Q: What does DFT (LDA) give for RuSi2 (ruthenium silicide) (Fm-3m) (lattice fixed to that of CoSi2)?
A: The lowest optical phonon at the zone centre (negative if imaginary) is 400.1 cm⁻¹.

Q: What does PET-MAD-S 1.6 (machine-learned potential) give for CuAu-ordered InGaP2?
A: The lowest optical phonon at the zone centre (negative if imaginary) is 85.33 cm⁻¹.